DFT results

Calculations on IrIn2 (010) [Fddd, #70] (7.5 Å slab) with DFT (PBE) yield a mean distance to the nearest neighbour of 2.716 Å, a distance between the film's outermost nuclei of 6.980 Å and a shortest distance between two atoms of 2.649 Å.